First-principles data

When CaInGa6 in Pmm2 is calculated with DFT (r2SCAN), the shear modulus is 18.6 GPa, the Young's modulus E is 49.9 GPa, the Poisson's ratio is 0.34, the ρ_calc is 5.78 g cm⁻³, the bulk modulus under hydrostatic loading is 52.8 GPa and the universal anisotropy index A^U is 1.1.